ruthenium monosilicide (RuSi) [Pm-3m, no. 221], one extra Ta atom, having taken the site of one Si, which it pushed off
functional: DFT (r2SCAN)
μ(Ta): 0 μB
relaxation volume ΔV_rel: 32.6 Å3
closest Ta-Si contact: 2.61 Å
closest Ta-Ru contact: 2.66 Å